First-principles data

r²SCAN gives a neutral Ac interstitial in AcIrCoO6 (space group P312) (27-atom cell) a spin polarisation near the Fermi level of -4.16 %, a net spin moment of the cell of 1.956 μB and a largest spin moment on one atom of 0.973 μB.